First-principles data

Q: What does HSE06@PBE give for cubic potassium hexachlorotellurate [#225]?
A: The theoretical minimum direct band gap is 3.419 eV.